Computed values

Q: What does DFT (r2SCAN) give for Sc5RuGa4 (space group P4/mmm, No. 123)?
A: The E_form is -0.67 eV/atom.

Q: What does DFT (r2SCAN) give for ScCo2IrB (space group P4/mmm, No. 123)?
A: The E_form is -0.47 eV/atom.

Task: estimate the r2SCAN+rVV10 result for La4Ir2Au (space group R-3m, No. 166).
Answer: E_form -0.71 eV/atom

Q: What does DFT (r2SCAN) give for La2P3 (space group R-3m, No. 166)?
A: The E_form is -1.35 eV/atom.

Q: What does DFT (r2SCAN) give for Ca3MgAl (space group Pm-3m, No. 221)?
A: The E_form is -0.10 eV/atom.

Experiment gives SrMoO4 (I41/a) a formation enthalpy of -1561.1 kJ/mol (298 K).
Task: estimate the DFT (r2SCAN) result for SrMoO4 (space group Cmcm).
Answer: E_form -2.71 eV/atom

Q: What does r2SCAN+rVV10 give for Rb5P2Br2 (space group Cmce, No. 64)?
A: The E_form is -1.13 eV/atom.

Task: estimate the DFT (r2SCAN) result for Zr6CuAu (space group Pm-3, No. 200).
Answer: E_form -0.17 eV/atom

Q: What does r2SCAN+U give for Cu3In2(PO4)4 (space group P21/c, No. 14)?
A: The E_form is -2.05 eV/atom.

Q: What does r2SCAN+rVV10 give for C6H18Cl2N2O2Zn (space group P21, No. 4)?
A: The E_form is -0.33 eV/atom.

Measurements on AlPO4 (berlinite, hexagonal, P3121) find a formation enthalpy of -1734 kJ/mol, or -2.995 eV/atom (298 K).
Q: What does DFT (r2SCAN) give for AlPO4 (space group C2, No. 5)?
A: The E_form is -2.85 eV/atom.

Q: What does DFT (r2SCAN) give for Y2Ni4RhAs3 (space group P-4m2, No. 115)?
A: The E_form is -0.76 eV/atom.

Task: estimate the DFT (r2SCAN) result for BaPdAuGa2 (space group P4/nmm, No. 129).
Answer: E_form -0.64 eV/atom

Q: What does DFT (r2SCAN) give for Bi3O2F5 (space group Pnma, No. 62)?
A: The E_form is -2.21 eV/atom.

Q: What does r2SCAN+rVV10 give for La2PdSe3 (space group Pnma, No. 62)?
A: The E_form is -1.92 eV/atom.

Q: What does r2SCAN+rVV10 give for C2H12F5N6Sb (space group C2/m, No. 12)?
A: The E_form is -0.93 eV/atom.

Q: What does DFT (r2SCAN) give for Zr2CoCu (space group P4/mmm)?
A: The E_form is -0.20 eV/atom.

Q: What does r2SCAN+rVV10 give for C10H12N2O (space group P-1, No. 2)?
A: The E_form is -0.12 eV/atom.

Q: What does DFT (r2SCAN) give for SrIr2Ga2 (space group P4/nmm, No. 129)?
A: The E_form is -0.63 eV/atom.

Task: estimate the DFT (r2SCAN) result for Ag4AsSe5 (space group I4).
Answer: E_form -0.08 eV/atom

Q: What does DFT (r2SCAN) give for V2PdC (space group P63/mmc, No. 194)?
A: The E_form is -0.48 eV/atom.

Task: estimate the r2SCAN+rVV10 result for Y7C2Bi3 (space group Cmmm, No. 65).
Answer: E_form -0.75 eV/atom

Q: What does r2SCAN+rVV10 give for C26H36N4O8Zn (space group P-1, No. 2)?
A: The E_form is -0.34 eV/atom.

Task: estimate the DFT (r2SCAN) result for Rb2SrTa2O7 (space group I4/mmm, No. 139).
Answer: E_form -2.98 eV/atom